[SevenNet-l3i5 (machine-learned potential)] Ti7NiSi8 [No. 6]: volume = 14.6 Å³ per atom